First-principles data

We ran HSE06 at r2SCAN's lattice on a Ca–P defect pair (CaGa–PN) in wurtzite GaN (trigonal C_3v center, charge q = 0) and found that its average distance between the defect P atom and 3 neighboring Ga atoms is 2.216 angstrom.